Q: What does r²SCAN give for iron-57 Mössbauer spectra of Yb₂FeAl₃ (R-3m)?
A: The isomer shift (IS) at the Fe site relative to α-Fe is 0.17 mm/s, the QS(Fe) is -0.18 mm/s, the zz component of the Fe electric-field-gradient tensor in its principal axis system is -1.08 ×10²¹ V/m², the asymmetry parameter η of the Fe EFG tensor is 0.00 and the spin magnetization integrated over the Fe atomic sphere is 2.85 Bohr magnetons.

Q: What does r2SCAN+rVV10 give for iron-57 Mössbauer spectra of C₁₉H₁₄FeNO₃Re (P-1)?
A: The isomer shift (IS) at the Fe site relative to α-Fe is 0.39 mm/s, the QS(Fe) is 1.83 mm/s, the zz component of the Fe electric-field-gradient tensor in its principal axis system is 10.9 ×10²¹ V/m² and the asymmetry parameter η of the Fe EFG tensor is 0.12.

Q: What does r2SCAN+rVV10 give for iron-57 Mössbauer spectra of Fe₂PdBr₈ (C2/m)?
A: The isomer shift (IS) at the Fe site relative to α-Fe is 0.31 mm/s, the QS(Fe) is 1.09 mm/s, the zz component of the Fe electric-field-gradient tensor in its principal axis system is 5.90 ×10²¹ V/m², the asymmetry parameter η of the Fe EFG tensor is 0.82 and the spin magnetization integrated over the Fe atomic sphere is 3.72 Bohr magnetons.